Computed values

| Formula | Symmetry | Case | Theory | Remark | Result |
|---|---|---|---|---|---|
| ZrMnP | Pnma | - | LDA | - | N(E) within ~0.4 eV of E$_F$ 0.679 states/eV per atom; spin polarization ratio near the Fermi energy -20.55 %; max. atomic spin moment m$_s$ 1.674 Bohr magnetons |
| δ′-NbN | P63/mmc | As substituting for N, 1 in 18 | r2SCAN+D3(BJ) | - | energy of substitution 5.72 eV |
| RhCu$_8$ | I4/mmm | - | r2SCAN+D3(BJ)-ATM | - | enthalpy of formation 0.01 eV atom⁻¹ |
| CuIn$_5$ | I4/mcm | $\mathrm{Fe_{Cu}}$, 1 in every 4 substituted | PBEsol | doubtful | N(E) within ~0.4 eV of E$_F$ 0.387 states/eV per atom |
| Y$_2$AgCu$_4$Ga$_3$ | C222 | $\mathrm{Sn_{Ga}}$ (4-fold site), 1 in every 9 substituted | r2SCAN | - | unit cell dimension a 5.847 Å; unit-cell parameter b 5.857 Å; lattice constant c 10.20 Å; mean distance between the dopant and its 4 nearest neighbours 2.642 Å; volumetric strain based on volume per atom 1.399 % |
| Na2BeGeCl6 | R3 | - | HSE06 | - | computed E$_g$ 5.28 eV |
| Na$_3$CoO$_2$(1 0 0) slab | P4$_2$/mnm | 13.9 Å thick | r2SCAN+rVV10 | - | valence band maximum below the vacuum level 2.48 eV |
| MgCdS$_2$ | R3m | - | r2SCAN+D3(BJ)-ATM | - | volume 23.7 Å³ per atom |